According to PET-OMAD-S+D3(BJ) (machine-learned potential), CdZnSe2 (P3m1) has an elastic stiffness constant C44 of 16.35 GPa, a Poisson's ratio νH in the Hill approximation of 0.359, a longitudinal sound speed in the polycrystalline material of 3.854 km s⁻¹, a polycrystalline transverse sound velocity of 1.808 km s⁻¹ and a Debye temperature from elastic constants of 209.0 K.
At the PET-OMat-S (machine-learned potential) level, LiCe2ZnIn2 (P-6m2) shows an elastic stiffness constant C44 of 33.70 GPa, a Poisson's ratio νH in the Hill approximation of 0.249, a longitudinal sound speed in the polycrystalline material of 3.569 km s⁻¹, a polycrystalline transverse sound velocity of 2.064 km s⁻¹ and a Debye temperature from elastic constants of 237.6 K.